Calculated properties

Calculations on the Σ33 [1-10] symmetrical tilt boundary on the (441) plane in b.c.c. tantalum with DFT (r2SCAN) (remark: not checked against measurements; may depend on the cell's size) yield a work of separation relative to the crystal's relaxed free surfaces of 4.26 J m⁻².

Calculations on gaseous WO(OtBu)4 with PBE0-D3(BJ) yield an electric dipole moment of 0.88 D, an E$_{HOMO}$ of -7.41 eV, a calculated E$_{LUMO}$ − E$_{HOMO}$ of 5.65 eV, a ZPE of 1331.4 kJ/mol, a standard-state entropy at 298 K of 769 J/(mol K) and a harmonic wavenumber of the most intense infrared absorption of 989 cm-1.

With CCSD(T)//PBE0-D3(BJ), we obtain for the gas-phase reaction MgF2 + NH3 → MgF(NH2) + HF (remark: not checked against measurements) an enthalpy of reaction at 298 K of 113.2 kJ/mol.

With r2SCAN+rVV10, we obtain for AlMe2Cl adsorbed on fluorinated monoclinic HfO2(-111), with 18.3 F per nm² (coverage 0.76 × 10¹⁴ cm⁻², molecular state) (remark: the surface is metastable, as it has a lower form; a bond of the surface opens) a shortest Cl-Hf bond length between adsorbate and surface of 2.66 angstrom, a shortest Al-F bond length between adsorbate and surface of 1.85 angstrom and a largest Δd(Al-Cl) on adsorption of 0.198 angstrom.

With unimolecular rate theory on ωB97M(2)//PBE0-D3(BJ), we obtain for gaseous Ti(CH3)Cl3 (at 10 Pa with 100 Pa N$_2$ as the bath gas) (remark: the same calculation in ωB97M-V missed its lab check on main-group rates) an upper bound on the total one-step unimolecular decomposition rate constant, as log10(k/s⁻¹), at 100 °C of -13.3, an upper bound on the total one-step unimolecular decomposition rate constant, as log10(k/s⁻¹), at 200 °C of -7.0, an upper bound on the total one-step unimolecular decomposition rate constant, as log10(k/s⁻¹), at 300 °C of -3.1, an upper bound on the total one-step unimolecular decomposition rate constant, as log10(k/s⁻¹), at 400 °C of -0.6 and a temperature at which the upper bound on the total single-step unimolecular decomposition rate constant reaches 0.01 s⁻¹ of 340 °C.

With HSE06 + Boltzmann transport with a constant relaxation time, we obtain for SrAlSi [P-6m2, No. 187] (r2SCAN-optimized geometry) (remark: the same calculation in r2SCAN missed its lab check on Hall coefficients for a constant mean free path; the mean Hall coefficient's sign depends on the scattering that is assumed) an ordinary R$_H$ at 295 K (H ∥ a, low-field limit, negative if electron-like) of 1.00 ×10⁻¹⁰ m³/C, a 295 K low-field ordinary Hall coefficient (B along c, electrons negative, holes positive) of -0.061 ×10⁻¹⁰ m³/C and an orientation-averaged normal Hall coefficient at 295 K (low field, negative for n-type conduction) of 0.648 ×10⁻¹⁰ m³/C.

With DFT (r2SCAN), we obtain for the Σ49 (853)[-111] symmetric tilt grain boundary in fcc Ir a largest interstitial site radius, taken to the nearest atomic centre rather than the atom's surface of 2.25 angstrom.

With r2SCAN-D4//PBE0-D3(BJ), we obtain for the gas-phase reaction InH2(NEt2) → InH2(NHEt) + C2H4 (remark: not checked against measurements) a one-step enthalpic barrier at 298 K of 253.0 kJ/mol.

With r2SCAN-D4/SMD//B3LYP-D4, we obtain for the ring opening of SiF$_2$O(SiH$_2$O), a cluster model of strained SiO$_2$, by HF$_2$⁻ in aqueous solution at the Si–O bond of SiF$_2$-O (3 additional explicit water molecules, 1 M etchant, associative pathway, not the lowest path found) (remark: this method missed its lab check; rough, as a constrained structure stands in for a saddle) a largest free energy barrier at 25 °C measured from the reactants or any preceding minimum of 28.9 kJ/mol.

With HSE06 on r2SCAN+rVV10 geometries, we obtain for Ba-doped m-HfO$_2$ (P21/c), 3.12 cat% Ba, with 1.56% compensating O vacancies (in-plane cell vectors of the polar phase's (001) plane scaled by +2% biaxial strain, own orientation of lowest energy, one special quasi-random Hf$_{31}$BaO$_{63}$ cell) (remark: not checked against measurements) a calculated bandgap (counting any defect levels) of 5.63 eV.

Calculations on diffusion of the Sc self-interstitial along the coincidence interface of Al3Sc(111) with Ta-terminated WC-type TaN(0001) (1:4 surface unit cells, twist angle 0°, in-plane strain in TaN of -1.6% and -1.6%) with DFT (PBEsol) (remark: the same calculation in r2SCAN missed its lab check; an idealized interface; the defect's lowest form includes an antisite, and might come apart) yield an E$_{seg}$ relative to the same defect in bulk Al$_3$Sc (negative = bound) of -0.54 eV.

Calculations on Ca-substituted polar orthorhombic HfO$_2$ with Ca on 3.12% of cation sites and 1.56% of the O sites vacant to compensate it ((001) film, biaxial strain ε = 0%, one quasi-random cation arrangement in a Hf$_{31}$CaO$_{63}$ cell) with r2SCAN+rVV10 yield a crystal volume per cation-sublattice site of 33.28 Å3, an average polar distortion amplitude per anion, measured from the fluorite positions of 0.276 angstrom and a σ$_{in}$-plane, mean (+ tensile, − compressive) of 0.0 GPa.